| formula | symmetry | system | functional | remark | result |
|---|---|---|---|---|---|
| nitrogen dangling bond with three Ga neighbours plus an added F atom, near the interface of Si3N4 grown on the polar faces of GaN | - | 1.0 Å deep in GaN, interface 2, N-face (000-1) GaN/Si3N4 | HISS | one site in one model; the site was built around H, so may be tight; a lower structure may be missing; the passivant doesn't stay bonded at the defect; the defect moves or rebonds away from this site; its depth differs with its charge; not checked against measurements | final-minus-initial energy of the passivation reaction, exchanging atoms with molecular F2, at E_F = E_v + E_g/2 of GaN -1.81 eV; ΔE_pass for HF → 1/2 H2 passivation (exothermic < 0), E_F at midgap of GaN 1.23 eV |
| amorphous In-Ga-Zn oxide (In:Ga:Zn = 1:1:4) | - | O atom (neighbours Ga at 1.90 Å (which has 4 O), Zn at 2.03 Å (4 O), Zn at 2.14 Å (4 O), In at 2.17 Å (4 O)), defect-free, quenched sample 6, 1 eV broadening, energy scale calibrated to ZnO's measured peak | r2SCAN with a full core hole | such values missed their lab check; a learned potential made the glass | O K-edge absorption threshold (taken at a cross-section of 0.25 Mb) 531.96 eV; O K-edge XAS centroid (528–548 eV) 538.44 eV; position of the 1st of 3 absorption peaks at the O K edge 535.1 eV; energy of the 2nd of 3 peaks in the O K-edge XANES 537.6 eV; O K-edge photoabsorption peak location (no. 3 of 3) 544.4 eV |
| V_O in amorphous In-Sb-O (In:Sb = 5:1 at. ratio) | - | site mean | HSE06 (relaxed in HSE06) | a learned potential made the glass; probably too shallow; leaves out levels buried in the valence band, so may be too shallow; some of its traps are shallow in r2SCAN, and may ionise in a larger cell | E_KS − E_CBM for the filled defect level, q = 0 -1.11 eV |
| aqueous [WOCl2(OH)2(H2O)]⁻ | - | distorted octahedral, doublet | B3LYP-D4/C-PCM with no outer waters | - | highest vibrational wavenumber in the harmonic approximation 3823 cm^-1 |
| monoclinic ZrO2 | P21/c | Al on Zr's site next to Ge on Zr's site, charge -1, atom: O with 1 Al at 1.92 Å and 2 Zr at 2.13 to 2.17 Å, 1.9 Å from the defect | r2SCAN ΔSCF | such values missed their lab check | O 1s binding energy shift with respect to the corresponding site in the pristine bulk -0.72 eV; O 1s BE shift referenced to the mean over O sites in the pristine host -0.50 eV; O 1s BE shift due to initial-state effects, relative to the same lattice site in the pristine bulk -0.77 eV; final-state contribution to the O 1s core-level shift relative to the same site in the perfect crystal 0.05 eV |
| 4H-SiC | - | Si vacancy adjacent to C on the Si site, 4H polytype, charge -2, Cs symmetry, local vibrational mode: the 2nd highest of 4 found about its light atoms, mostly of atoms other than the defect's C, in a phonon gap | HSE06 at r2SCAN's lattice | its lab check passed, but had no case like this; the ground state's spin is unsure; further local modes may be missing | harmonic frequency ω 707 cm^-1 |
| tetragonal TiBaO3 | No. 99 | interstitial Pt atom | r2SCAN with HSE06 band edges | the perfect host is probably unstable at 0 K; a lower state may be missing; a further charge may be stable | highest stable charge q 4 e; lowest stable defect charge state 0.00 e |
| bare Ge(100), with buckled dimers (p(2×2)) | - | surface Ge atom (bonded to 3 Ge, and to Hf of the adsorbate; 0.4 Å below the adsorbate-free surface's top heavy atom) beside the adsorbed product of the step Hf(NMe2)3* → Hf(NMe2)2* + NMe2* (earlier: Hf(NMe2)4 dissociates at its bond to NMe2), coverage 0.78 per nm² | HSE06 ΔSCF on r2SCAN+rVV10 geometries | its lab check passed, but had no case like this; a 3p hole stands in for the 3d one; the product may have lower forms | Ge 3d5/2 BE (vs. E_vac of the adsorbate-free surface, one-point calibration to experiment) 33.60 eV; Ge 3d5/2 binding energy shift relative to the substrate peak -0.22 eV |
| rutile SnO2 | P42/mnm | Au on Sn's site, net spin 0 μB at charge +1 and 1 μB at charge 0 | DD-r2SCAN | such values missed their lab check | reorganization energy in charge state +1, from the optimized geometry of charge state 0 1.20 eV; S (q = +1, from the q = 0 geometry) 20; 1D effective phonon energy ħΩ, charge +1, +1/0 CCD 55 meV; reorganization energy in charge state 0, from the optimized geometry of charge state +1 1.24 eV; S (q = 0, from the q = +1 geometry) 24; 1D effective phonon energy ħΩ, charge 0, +1/0 CCD 47 meV |
| chlorinated monoclinic HfO2(-111), with 9.2 Cl per nm² | - | ligand transfer Cl* + Htfac → tfac* + HCl (tfac = trifluoroacetylacetonate), which hands tfac to a top Hf atom (originally bonded to 4 O and 3 Cl), 1.31 nm² cell | rev-vdW-DF2//r2SCAN+rVV10 | not checked against measurements; a far lower form of the product probably exists; includes the strain of a crowded layer | energy change of reaction, separated reactants to products after desorption 0.41 eV; final-state energy before desorption, relative to the separated reactants 0.23 eV; reaction energy of the product desorption step 0.18 eV |
| PCH3 on the (001) face of Al/Cu-terminated η2-CuAl in the b < c < a setting | - | - | RPBE//rev-vdW-DF2 | the same calculation in rev-vdW-DF2 missed its lab check | formation energy referenced to gas-phase CH4, PH3 and H2 -0.21 eV |
| single-layer WSe2 | - | one impact of a neutral 25 eV Kr atom, at normal incidence, trajectory 0.51 Å from the outermost Se and 1.48 Å from W lying 1.7 Å below the top, 0 K substrate, depths referenced to the uppermost host atom, positive downward, negative above it | r2SCAN molecular dynamics | one trajectory, not a mean | projectile's kinetic energy 1.3 fs into the simulation 25.02 eV; projectile's kinetic energy 9.8 fs into the simulation 24.94 eV; projectile's kinetic energy 18.5 fs into the simulation 24.13 eV; projectile's kinetic energy 27.4 fs into the simulation 19.64 eV; projectile's kinetic energy 38.8 fs into the simulation 6.17 eV; projectile's kinetic energy 41.7 fs into the simulation 4.07 eV |
| TiSi2 | No. 70 | vanadium substituting for Ti | PBEsol on r2SCAN geometries | not checked against measurements | V impurity formation energy, referenced to bulk V and bulk Ti 0.30 eV |
| W(NtBu)2(NMe2)2 adsorbed on bare AlN(10-10) | - | coverage 0.59 per nm², intact | ωB97M-V//r2SCAN+rVV10 | not checked against measurements; at best metastable, as a reacted form is lower in r2SCAN+rVV10 | binding energy to the surface (negative if bound) -5.23 eV |
| the reaction CHCHCHCHC* → CHCHC* + C2H2* on Si-terminated ZrSi2(021) (axes c < a < b) | - | - | harmonic transition-state theory on r2SCAN+rVV10//rev-vdW-DF2 | the same calculation in rev-vdW-DF2 missed its lab check on barriers | log₁₀ of the forward rate constant k_f (s⁻¹) at 200 °C 4.9; log₁₀ of the forward rate constant k_f (s⁻¹) at 300 °C 6.1; log₁₀ of the forward rate constant k_f (s⁻¹) at 400 °C 7.0; log10 k_b (s⁻¹ per site, unit coverages) at 300 °C 1.1 |
| hydroxylated hexagonal La2O3(0001) (10.0 OH/nm²) | - | O atom (bonded to C, and to La of the surface; accepting an H bond from O) of intact adsorbed acetylacetone (enol), areal coverage of 0.83 per square nanometer | r2SCAN ΔSCF on r2SCAN+rVV10 geometries | its lab check passed, but had no case like this; one of several forms of this termination; the surface is metastable, as it has a lower form; at best metastable, as a reacted form is lower; a bond of the surface opens; a little less sure, as it converged slowly | O 1s BE (vs. E_vac of the adsorbate-free surface, one-point calibration to experiment) 534.45 eV |
| bare Mo(110) | - | band of the C-H stretch of CH2 bonded to two Mo and O (the lower in wavenumber of 2 such; one mode per cell) at the reacting site after the step OMe* → H2C=O* + H* (earlier: OMe is adsorbed alone), 1.1 nm² cell | r2SCAN+rVV10 | such values missed their lab check in r2SCAN+rVV10; the product may have lower forms | harmonic frequency ω 2491 cm^-1; ν_anh (Morse estimate) 2354 cm^-1; harmonic wavenumber ν̃ of the deuterated analogue (D instead of H) 1819 cm^-1 |
| CH2OH adsorbed on a (111) rhodium surface already carrying 1.9 ethylcyclopentadienyl ligands per square nanometer | - | slab cell with a surface area of 1.57 nm² | RPBE//rev-vdW-DF2 | the same calculation in rev-vdW-DF2 missed its lab check on clean surfaces; the clean surface's cell may differ in width | shift in adsorption energy vs. the clean surface (positive if weaker) 0.12 eV |
| hydrolysis of the Si–N bond in the silicon nitride cluster model SiF3-NHSiF3 by water in aqueous solution | - | associative route in pure H₂O, 3 explicit waters in addition to the reactants | ωB97M-V/SMD//B3LYP-D4 | this method missed its lab check; the change with temperature is unreliable; ωB97M-V's Si-N barriers are far below those from measured etch rates | Δ‡G at 80 °C (greatest increase from the reactants or any preceding local minimum) 35.4 kJ/mol; log10 of the reaction rate per bond in 1/s from the Eyring equation for pure water at 80 °C 7.6; Δ‡G at 160 °C (greatest increase from the reactants or any preceding local minimum) 41.2 kJ/mol; log10 of the reaction rate per bond in 1/s from the Eyring equation for pure water at 160 °C 8.0 |
| TiC | No. 225 | K substituting for Ti | PBEsol on r2SCAN geometries | not checked against measurements | K impurity formation energy, referenced to bulk K and bulk Ti 11.70 eV |
| C | No. 227 | H_i at the 30° Shockley partial, Burgers vector 1/6⟨112⟩, line along ⟨110⟩, glide plane (111), core structure: glide set, with its core atoms paired along the line, one defect per 10.1 Å of line | r2SCAN | - | shortest interatomic distance to H at the core in charge state 0 1.05 Å; Löwdin atomic charge of H at the dislocation core (defect charge state 0) 0.19 e; distance from the dislocation core center to the most stable site, q = 0 0.9 Å; ΔV/V (Voronoi) of its most favorable site in the clean core (q = 0) 5.3 % |
| amorphous multicomponent oxide with In, Ga and Zn cations in a mole ratio of 1:3:6 | - | Ga atom (neighbours O at 1.86, 1.89 and 1.91 Å; H at 2.09 Å; nearest metal Zn at 3.07 Å; 2.09 Å from the defect) with the most spin in its sphere at an O vacancy holding one H (charge 0; as H on metal; the missing O was bonded to 2 Ga and 2 Zn; nearest metals Ga at 1.8 Å, Ga at 2.1 Å, Zn at 2.5 Å, Zn at 2.9 Å and Zn at 2.9 Å) | LAK on r2SCAN geometries | a learned potential made the glass; this form is never the stable one in HSE06 | integrated s spin density within the atom's PAW sphere 0.078 electrons; n_p↑ − n_p↓ within the atomic PAW sphere 0.079 electrons; d component of the site-projected spin magnetisation (PAW sphere) 0.006 electrons |
| gaseous BCl2(dmae) | - | name: dichloro(2-dimethylaminoethoxy)borane | binary-encounter-Bethe (BEB) theory on G0W0 levels//ωB97X-D3(BJ) | not checked against measurements | 12 eV total electron ionisation (EI) cross-section 0.723 Å²; 15 eV total electron ionisation (EI) cross-section 3.02 Å²; 20 eV total electron ionisation (EI) cross-section 8.07 Å²; 30 eV total electron ionisation (EI) cross-section 15.7 Å²; 50 eV total electron ionisation (EI) cross-section 22.2 Å²; 70 eV total electron ionisation (EI) cross-section 23.6 Å² |
| reaction MoH2(NH3)Cp2* → MoH(NH3)Cp2* + H* on Mo/N-terminated β-Mo2N(001) | - | - | rev-vdW-DF2 | this method missed its lab check; an adsorbate's ring lies on the surface, and has nearly left its metal; the barrier may be far too high, as the path may not begin at the reactant's lowest pose | forward activation barrier from the adsorbed reactant 0.85 eV |
| heavily zinc-doped 3C-SiC (F-43m, doping concentration 3.0×10²¹ cm⁻³, 6.25% C-site substitution) | - | neutral impurities periodically arranged on sites of -43m symmetry, cell dimensions from r2SCAN for the undoped crystal | r2SCAN | not checked against measurements | average first-shell distance around zinc 2.154 Å; distance of Zn from the ideal lattice position 0.00 Å; total magnetization per dopant atom 2 μ_B; mean NN distance d_NN of the replaced atom (undoped host) 1.887 Å |
| O-atom adlayer on NiAl(100) (Al-terminated) | - | O coverage of 4.5 atoms/nm² | RPBE on rescaled rev-vdW-DF2 geometries | the same calculation in rev-vdW-DF2 missed its lab check on pure metals; the clean slab may be magnetic; the layer reconstructs the surface, and other reconstructions may be lower | mean E_ads per O from H2O(g) with release of H2(g), negative for exothermic adsorption -1.45 eV |
| gas-phase dissociative ionization e⁻ + MnCp(CO)(N2) → Mn(CO)(N2)⁺ + Cp + 2 e⁻ | - | - | r2SCAN-D4//ωB97X-D3(BJ) | not checked against measurements; a ground state's spin is unsure | thermochemical threshold E_th(0 K) 10.33 eV |
| N_O defect near the interface between amorphous HfO2 and the amorphous InGaZn4O7 beneath it | - | 0.2 Å into the amorphous InGaZn4O7 from interface 2, at a site bonded to 2 Hf + 1 Zn, Fermi level at the VBM of amorphous InGaZn4O7, against N2 molecules and O2 molecules | HSE06 | one site in one model; not checked against measurements | formation energy, charge state +2 0.60 eV; formation energy, charge state +1 2.71 eV; formation energy, charge state 0 5.22 eV; formation energy, charge state -1 7.88 eV |
| amorphous multicomponent oxide with In, Ga and Zn cations in a mole ratio of 5:1:6 | - | In atom (with a share of the trapped electrons; neighbours O at 2.08, 2.20, 2.24 and 2.25 Å; nearest metal Zn at 2.71 Å; 2.08 Å from the defect) at an O vacancy (charge 0; the missing O was bonded to 3 In and 1 Zn; nearest metals Zn at 1.6 Å, In at 2.1 Å, In at 2.3 Å, In at 2.8 Å and In at 2.9 Å) | r2SCAN | not checked against measurements; a learned potential made the glass; with the core hole its sign may differ | initial-state In 1s binding energy relative to the average for indium in the defect-free film 0.01 eV; initial-state indium 1s core-electron binding energy minus that of the same atom without the defect 0.07 eV |
| amorphous multicomponent oxide with In, Ga and Zn cations in a mole ratio of 1:2:1 | - | O atom (neighbours Ga at 1.78 Å (which has 4 O), Ga at 1.80 Å (4 O); 3.77 Å from the defect) at an O vacancy (charge 0; the missing O was bonded to 1 In and 2 Ga; nearest metals Ga at 1.4 Å, Ga at 1.5 Å, In at 3.3 Å, In at 3.4 Å and Ga at 3.5 Å), spectral broadening 1 eV, measured ZnO peak used as the energy calibration standard | r2SCAN with a full core hole | not checked against measurements; a learned potential made the glass; includes a lasting rearrangement of the glass | O K-edge σ_abs at peak 1 of 4 0.98 Mb; maximum cross-section σ_max of O K-edge absorption peak 2 of 4 0.83 Mb; O K-edge XANES intensity at the top of peak 3 of 4 (as a cross section) 0.43 Mb; oxygen K-edge X-ray absorption cross section at peak 4 of 4 0.44 Mb |
| clean Ni(111) | - | ordered monolayer of the carboxylic acid C7HF5O2 (R-COOH → RCOO* + ½ H2, R = pentafluorophenyl) | r2SCAN+rVV10 on rev-vdW-DF2 geometries | this kind of calculation missed its lab check | surface coverage that minimizes the energy per molecule (out of 2.75, 3.21 and 3.85) 3.85 molecules/nm² |
| formation of B(CH2)(CH3)2 and HCl from B(CH3)3 and a free Cl atom via gas-phase abstraction | - | - | r2SCAN-D4//ωB97X-D3(BJ) | the same calculation in ωB97M-V missed its lab check on activation energies; the saddle lies below the separated products; a lower saddle may exist | enthalpy of activation at 298 K (doublet pathway, from separated reactants) -50.4 kJ/mol |